Formula, Symmetry, Case, Method, Remark, Result
Co(acac)2 adsorbed on Co/Si-terminated CoSi(100) precovered with 1.9 acac per nm², -, "1.56 nm² cell, acac: acetylacetonate", RPBE//rev-vdW-DF2, the same calculation in rev-vdW-DF2 missed its lab check on clean surfaces; it binds differently on the clean surface, change in adsorption energy relative to the clean surface (positive = weaker binding) 0.64 eV
substitutional Ti_Hf in a Mo(110)/m-HfO2(010)/Mo(110) stack with 5.6 excess O atoms per nm², -, "10.5 Å from the electrode's outer plane at interface 2, in the monoclinic HfO2, at a site bonded to 7 O, 9.4×10¹³ per cm²", DFT-HSE06, one site in one model, "equilibrium defect charge state at the electrode's Fermi level -1 e; Bader electron transfer from the defect to the electrode -0.39; nearest-neighbor distance of the Ti atom, to O 2.000 Å; atoms-in-molecules (AIM) net charge on the titanium atom 2.10 e"
substitutional Mo on the Cu sublattice at the (211) twin boundary of θ-CuAl2, -, 1.36 solute atoms per nm², DFT-r2SCAN, not checked against measurements; may include another fault beside the boundary, segregation energy from the same sort of site in bulk CuAl2 (negative if bound) at the most stable site -0.79 eV
interphase-boundary diffusion of Al along coincidence-matched Rh(111)/O-terminated α-quartz SiO2(0001), -, "matched at 13:4 surface cells, rotated by 13.9°, SiO2 strained by -1.5% and -1.5%", DFT-PBEsol, "the same calculation in r2SCAN missed its lab check; an idealized interface; metastable, as the host can rebuild around the defect", ΔE of the Al interstitial or interstitialcy vs. the most stable Al configuration there 0.96 eV
HfO2/SiO2/Si0.5Ge0.5(001) (channel strained to Si), -, Ge atom (bonded to 3 Si at 2.37 to 2.40 Å and 1 Ge at 2.40 Å; 6.1 Å from the defect's centre; 7.4 Å into the Si0.5Ge0.5 from the Si0.5Ge0.5/SiO2 interface at the channel's upper face) at interstitial H (charge -1; 7.2 Å into the Si0.5Ge0.5 from the Si0.5Ge0.5/SiO2 interface at the channel's upper face) in a stack, PBEsol ΔSCF on HSE06 geometries, atoms' shifts narrowly missed their lab check; one small model of the interface; the alloy is an ordered stand-in, "Ge 2p chemical shift relative to the same atom in the absence of the defect -0.13 eV; initial-state term of ΔEB(Ge 2p) relative to the same atom in the defect-free model -0.13 eV; Ge 2p chemical shift due to final-state effects, relative to the same atom in the defect-free system 0.00 eV"
product complex for the gas-phase ligand-exchange reaction TaH3I2 + AlH3 → TaH4I + AlH2I, -, singlet, ωB97M-V//ωB97X-D3(BJ), not checked against measurements, enthalpy change from the free reactants at 298 K -151.6 kJ/mol
4H-SiC, P63mc, "B on C's site next to Cl on C's site, 4H polytype, charge +1, spin 1/2, on the hexagonal site of C and the quasi-cubic site of C, about Cs symmetry, nucleus: Si with 3 C at 1.83 to 1.84 Å, 1 Cl at 2.49 Å and 3 Si at 2.61 to 2.62 Å, with the most spin", PBEsol on HSE06 geometries, the isotropic part lacks core polarization, isotropic hyperfine constant a(²⁹Si) -146 MHz; anisotropic ²⁹Si hyperfine constant b (A∥ = a + 2b) -40.6 MHz
rutile tin(IV) oxide, P4_2/mnm, "Tc_Sn, charge +1, spin 1, about C2h symmetry, nucleus: O with 3 Sn at 2.05 to 2.08 Å, 3.79 Å from the atom with the most spin, mean of 4 alike", DFT-HSE06, -, smallest-magnitude principal value of the ¹⁷O hyperfine tensor -3.01 MHz; ¹⁷O HFC principal value Aii (second largest in magnitude) -3.78 MHz; ¹⁷O A-tensor eigenvalue of largest magnitude -5.21 MHz; core spin-polarisation contribution to A_iso(¹⁷O) 0.56 MHz
the reaction Ru(dmbd)(CO)3* → Ru(dmbd)(CO)2* + CO* on Ru(10-15), -, "dmbd: 2,3-dimethylbutadiene", RPBE//rev-vdW-DF2, this method puts whole depositions too far uphill; a bond is so stretched that an adsorbate may be little more than its pieces, "energy change of the surface reaction, each species adsorbed on its own -1.01 eV"
interstitial Zn near the interface of amorphous SiO2 on amorphous InGaZnO4 (model 2), -, "3.9 Å into the amorphous SiO2 from interface 2, bonded to 3 O at charge +2, unbonded at charge 0, Fermi level at the VBM of amorphous InGaZnO4, against hcp Zn", DFT-HSE06, one site in one model; not converged with the cell's size; its depth differs with its charge; a hybrid's energy for a metal is a doubtful reference; not checked against measurements, formation energy of the defect with charge q = +2 -5.90 eV
hydroxyl-terminated α-Al2O3(0001) at a bridging OH coverage of 15.3 nm⁻², -, "surface O atom (bonded to H and 2 Al, and to B of the adsorbate; level with the adsorbate-free surface's top heavy atom) beside the adsorbed product of the step O-H* + O-BCl2* → (O)2BCl* + HCl (earlier: BCl3 binds at O-H and loses Cl as HCl), coverage 0.73 per nm²", r2SCAN ΔSCF on r2SCAN+rVV10 geometries, "its lab check passed, but had no case like this; the product may have lower forms", "O 1s core ionization energy (relative to the vacuum level of the surface with no adsorbate, calibrated using one experimental peak) 537.06 eV; O 1s chemical shift referenced to the substrate's own O 1s line 2.82 eV; initial-state term of ΔEB(O 1s) relative to the substrate line 2.26 eV; final-state contribution to the O 1s core-level shift relative to the substrate peak 0.56 eV"
zinc-blende gallium monophosphide, -, "Pd_Ga, net spin 3 μB at charge 0 and 2 μB at charge -1", DD-r2SCAN, the spin is unsure; such values missed their lab check, 0 K emission peak width (FWHM) for capture of a CBM electron by the 0 charge state 0.13 eV; emission linewidth at 0 K for hole capture by the -1 charge state 0.15 eV
the reaction Al(CH3)2Cl* → Al(CH3)2* + Cl* on Al-terminated γ-TiAl(110) precovered with 8.8 CH3 per nm², -, 1.37 nm² cell, r2SCAN+rVV10//rev-vdW-DF2, "the same calculation in rev-vdW-DF2 missed its lab check on clean surfaces' barriers; the layer has a lower arrangement that the search missed; the barrier may be too high, as the path starts above the reactants' lowest state; the saddle has no imaginary mode on a rigid slab; the surface itself rearranges; counts from the reactant's rearranged layer; the top may be too high, as its layer is in a higher form than the reactant's; the search may have missed a lower arrangement of the layer; may include a further rebuilding of the surface; the layer is metastable; the slab's lower magnetic state isn't used; it binds differently on the clean surface", "transition-state destabilization relative to the clean surface, both energies referenced to the gas (positive = less stable) 1.95 eV"
"hydroxylated anatase TiO2(001), with 4.7 terminal OH per nm²", -, "surface Ti atom (bonded to 6 O; 1.4 Å below the adsorbate-free surface's top heavy atom) beside intact adsorbed HfI4, coverage 0.78 per nm²", r2SCAN on r2SCAN+rVV10 geometries, "the real surface's full reconstruction is left out; less sure, as electrons probably drifted into a level that the hole pulls down", "Bader charge on Ti in the core-hole state, including the charge of the hole 2.10 e"
transition state for F penetration into the Cu(111) surface, -, "the most weakly bound atom of an adsorbed layer of 5.9 F atoms/nm² (3 per cell), with the others left on the surface, between its most stable site on the surface and that up to 2.15 Å deep", rev-vdW-DF2, the saddle leads to a state with another adatom moved, maximum host displacement Δr_max due to all F atoms in the cell 1.27 Å; energy needed to deform the host lattice to accommodate all F atoms in the cell 1.61 eV
hydroxylated bixbyite In2O3(111) (3.4 bridging OH nm⁻²), -, "reaction O-H* + O-InCl2* → (O)2InCl* + HCl (later ligand exchange; following O-H* + InCl3 → O-InCl2* + HCl; the grafted In is bonded to one O and one OH of the surface), 1.78 nm² cell", r2SCAN+rVV10, this method missed its lab check on barriers, "forward reaction barrier, Ea,fwd 2.24 eV; reverse barrier from an intermediate 0.15 eV; ΔE‡_overall, largest rise from any state to a subsequent one, desorption step included 2.66 eV"
clean W(110) surface, -, "band of the bend of CH bonded to two C and two W (mixed with the bend of CH bonded to two C and W; the 5th highest in wavenumber of 5 such; one mode per cell) at the reacting site after the step RuCp2 → Ru(C5H5)* + C5H5*, 1.1 nm² cell", rev-vdW-DF2, such values missed their lab check in r2SCAN+rVV10; the product may have lower forms, harmonic frequency ω 720 1/cm
"GaN(10-10), with one F on each top Ga and one H on each top N", -, "Si atom (in C3H9Si; bonded to 3 C, and to F of the surface) of reacted SiMe3Cl (split into C3H9FSi (with F from the slab, with no bond to the surface) and Cl (on Ga)), coverage 1.01 per nm²", r2SCAN ΔSCF on r2SCAN+rVV10 geometries, "its lab check passed, but had no case like this; other products may be lower", "Si 2p3/2 core ionization energy (relative to the vacuum level of the surface with no adsorbate, calibrated using one experimental peak) 107.00 eV"
cobalt disilicide (CoSi2), Fm-3m, "Pd diffusion via vacancies, starting from Pd on Si's site and a vacancy of Si, whose lowest pair has Pd moved to Co's site", DFT-r2SCAN, not checked against measurements; a structure wasn't relaxed in its final electronic state; an upper bound; activation energies built on it missed their lab check, "migration energy in the (010) plane 1.81 eV; Em (3D), upper bound 1.87 eV; highest saddle-point energy for solute jumps, relative to the most stable solute–vacancy pair 1.77 eV"
monoclinic zirconium oxide, -, "Hf_Zr–Ti_Zr pair, charge 0", DFT-r2SCAN, -, atoms-in-molecules (AIM) charge of one oxygen atom 3.0 Å from the defect's center -1.32 e; atoms-in-molecules (AIM) charge of one oxygen atom 3.2 Å from the defect's center -1.33 e; atoms-in-molecules (AIM) charge of one oxygen atom 3.5 Å from the defect's center -1.30 e; atoms-in-molecules (AIM) charge of one oxygen atom 3.6 Å from the defect's center -1.23 e; atoms-in-molecules (AIM) charge of one oxygen atom 3.7 Å from the defect's center -1.30 e; atoms-in-molecules (AIM) charge of one zirconium atom 4.2 Å from the defect's center 2.66 e
V_O with added S near the a-HfO2/a-InGa3Zn2O8 interface, -, 0.7 Å into the amorphous InGa3Zn2O8 from interface 1, DFT-HSE06, one site in one model; shallow levels aren't counted; includes a wider rearrangement of the stack; a more oxidized form may be more stable, stable charge state at the VBM of amorphous InGa3Zn2O8 6 e
As vacancy near the interface of Al0.25Ga0.75As strained in-plane to the GaAs(001) lattice, -, "5.0 Å into the Al0.25Ga0.75As from interface 1, at a site bonded to 1 Al + 3 Ga", DFT-HSE06, one site in one model; a metastable level; the defect moves or rebonds away from this site; includes a wider rearrangement of the stack; not converged with the cell's size; this method missed its lab check, "ε(-2/-3) − E_VBM, GaAs 0.96 eV; Ec − E(-2/-3), GaAs 0.29 eV; ε(-2/-3) − E_VBM, Al0.25Ga0.75As 1.10 eV; Ec − E(-2/-3), Al0.25Ga0.75As 0.47 eV"
an O vacancy near the interface of amorphous La2O3 on amorphous SiO2, -, "2.4 Å into the amorphous La2O3 from interface 1, at a site bonded to 3 La, Fermi level at the VBM of amorphous La2O3, against O2 molecules", DFT-HSE06, one site in one model; not checked against measurements, formation energy of the defect with charge q = +1 1.76 eV; formation energy of the defect with charge q = 0 5.63 eV; formation energy of the defect with charge q = -1 9.95 eV
amorphous indium gallium zinc oxide with an atomic ratio of In:Ga:Zn = 1:4:1, -, "O atom (bonded to 2 In and 1 Ga; 2.91 Å from the defect) at interstitial H (charge -1; as H on metal; nearest metals Ga at 1.5 Å, Ga at 2.6 Å, Ga at 2.6 Å, In at 2.9 Å and Zn at 3.2 Å)", HSE06 on r2SCAN geometries, such values missed their lab check; a learned potential made the glass; usually not the lowest form at this charge; includes a lasting rearrangement of the glass, ¹⁷O quadrupole coupling C_Q (eQV_zz/h) 5.71 MHz
AlN(0001) with 75% F coverage relative to the top-layer Al sites, -, "surface Al atom (bonded to F and 2 N, and to F of the adsorbate; 1.8 Å below the adsorbate-free surface's top heavy atom) beside reacted CF2 (split into C (on Al and N) and 2 × F (on Al)), coverage 1.00 per nm²", PBEsol ΔSCF on r2SCAN+rVV10 geometries, "its lab check passed, but had no case like this; the slab has an unscreened polarization field; the slab's own field lowers the top's lines by roughly 0.55 eV against the substrate's; other products may be lower", Al 2p3/2 chemical shift referenced to the substrate's own Al 2p3/2 line 0.71 eV
"silicon-rich a-SiN:H ([H] = 13 at.%, cell composition Si52N56H16)", -, "reaction Si-H + HCl → Si-Cl + H2 of one molecule with one Si-H bond, at one 1.49 Å bond picked as typical, with the attacked Si bonded to 1 H, 1 N and 2 Si, and the leaving H to 1 Si", r2SCAN+rVV10, the glass is a bond-switching model, "theoretical supercell bandgap at the Γ point prior to insertion of the molecule 2.65 eV; theoretical Γ-point electronic gap of the cell in the initial state (molecule in place, not yet reacted) 2.60 eV; theoretical zone-centre energy gap of the cell at the reaction's saddle point 2.21 eV; theoretical Γ-point electronic gap of the cell in the reaction's final state 2.59 eV"
amorphous GeS2, -, "reaction S-S + NH3 → S-NH2 + H-S of one molecule with one S-S bond, at one 2.06 Å bond picked as typical, with the attacked S bonded to 1 S and 1 Ge, and the leaving S to 1 S and 1 Ge at an angle of 94° to the bond, with the molecule beside it, before it reacts", r2SCAN+rVV10, a learned potential made the glass; other bonds change too, Bader atomic charge Q of the attacked sulfur centre -0.33 e; Bader charge of the leaving sulfur -0.36 e; QTAIM charge of the molecule's N atom -1.25 e; Bader charge on the transferred H atom 0.46 e
Al(C2H5)3 adsorbed on the mixed aluminum/cobalt-terminated (110) face of CoAl already covered with 2.2 PF3 species per square nanometer, -, 0.91 nm² cell, rev-vdW-DF2, this method missed its lab check on clean surfaces; an adsorbed state may be short-lived; it may split as it lands, adsorption energy ΔE_ads (exothermic negative) -1.26 eV; change in adsorption energy relative to the clean surface (positive = weaker binding) 0.44 eV
reaction Pt(CH3)2(CO)2* → Pt(CH3)2(CO)* + CO* on Si-terminated PtSi(011) (axes b < a < c) precovered with 5.7 Cl per nm², -, 1.58 nm² cell, harmonic transition-state theory on r2SCAN+rVV10//rev-vdW-DF2, "the same calculation in rev-vdW-DF2 missed its lab check on clean surfaces' barriers; the surface itself rearranges; may be too fast, as any rise to the separated fragments isn't counted", log₁₀ of the forward rate constant kf (s⁻¹) at 200 °C 0.1; log₁₀ of the forward rate constant kf (s⁻¹) at 300 °C 2.5; log₁₀ of the forward rate constant kf (s⁻¹) at 400 °C 4.1
oxygen vacancy with added chlorine near the interface between HfO2 and (001) silicon, -, "0.3 Å into the amorphous HfO2 from interface 1, the upper (001) face of Si against HfO2", DFT-HSE06, one site in one model, "net spin moment, q = -1 0.00 Bohr magnetons; closest-neighbor bond length of the Cl atom, to Hf, charge state -1 2.673 Å; IAO-based partial atomic charge on Cl at total charge -1 -0.40 e"
gas-phase protolysis Ir(acac)(cod) + CH3CH(CH3)OH → Ir(CH3CH(CH3)O)(cod) + Hacac, -, "Hacac: acetylacetone (enol), acac: acetylacetonate, cod: 1,5-cyclooctadiene", collision-limit rate theory on ωB97M-V//ωB97X-D3(BJ), "this method missed its lab check on rates; no saddle was found, and the real rate may be far lower", log10 of an upper bound on the fraction of collisions that lead to reaction at 100 °C in the high-pressure limit -19.0; log10 of an upper bound on the fraction of collisions that lead to reaction at 200 °C in the high-pressure limit -14.9; log10 of an upper bound on the fraction of collisions that lead to reaction at 300 °C in the high-pressure limit -12.3; log10 of an upper bound on the fraction of collisions that lead to reaction at 400 °C in the high-pressure limit -10.4
"aqueous conversion of [TaO(C2H3O2)2(OH)2(H2O)]⁻ (distorted octahedral, singlet, ligand bound by 2 carboxyl O) to [Ta(C2H3O2)2(OH)4]⁻ (octahedral, singlet, ligand bound by 2 carboxyl O)", -, "balanced by liquid water; ligand, in any protonation state: acetate", LC-ωPBE-D3(BJ)/SMD//B3LYP-D4 with no outer waters, not checked against measurements, standard Gibbs energy difference (products − reactants) at 25 °C -1.9 kJ/mol